Calculated properties

DFT-r2SCAN gives C on Ga's site with added H near the interface of Al2O3 on GaN(0001) (1.3 Å inside GaN from interface 1, Al$_{2}$O$_{3}$/GaN on the (0001) Ga face) (remark: one site in one model; the passivant doesn't stay bonded at the defect; its depth differs with its charge; not checked against measurements) a passivation reaction energy E$_{r}$ (products minus reactants) using H$_{2}$ molecules as the reference, with the Fermi level halfway between the GaN band edges of -0.78 eV. HISS predicts that Fe_Ga + H near the interface of amorphous SiO$_{2}$ on amorphous InGaZnO$_{4}$ (2.6 Å from interface 1 on the amorphous InGaZnO$_{4}$ side) (remark: one site in one model; not checked against measurements) has a passivation reaction energy referenced to H$_{2}$ molecules, with the Fermi level at mid-gap of amorphous InGaZnO$_{4}$ (negative = exothermic) of -2.07 eV. DFT-r2SCAN gives C_O + H near the interface of amorphous Al$_{2}$O$_{3}$ on amorphous InGa$_{3}$Zn$_{2}$O$_{8}$ (1.8 Å from interface 1 on the amorphous InGa$_{3}$Zn$_{2}$O$_{8}$ side) (remark: one site in one model; includes a wider rearrangement of the stack; an unsure charge correction; its depth differs with its charge; the passivant doesn't stay bonded at the defect; not checked against measurements) a passivation reaction energy referenced to H$_{2}$ molecules, with the Fermi level at mid-gap of amorphous InGa$_{3}$Zn$_{2}$O$_{8}$ (negative = exothermic) of -0.69 eV. HISS gives W on Ga's site with added H near the interface of amorphous HfO2 on amorphous InGaZnO4 (1.4 Å into the amorphous InGaZnO4 from interface 1) (remark: one site in one model; includes a wider rearrangement of the stack; an unsure charge correction; not checked against measurements) a passivation reaction energy referenced to H$_{2}$ molecules, with the Fermi level at mid-gap of amorphous InGaZnO$_{4}$ (negative = exothermic) of -2.14 eV.